DFT results

zincblende BN, V(N)–C(B) pair, charge +1, spin 1/2, about C3v symmetry, nucleus: B with 4 N at 1.55 to 1.59 Å, 2.54 Å from the atom with the most spin, mean of 6 alike | HSE06 (remark: in a test radical the isotropic part was over 25% off the all-electron value) | a_iso(¹¹B): 1.48 MHz | dipolar hyperfine coupling T of ¹¹B (A∥ = a_iso + 2T): 1.07 MHz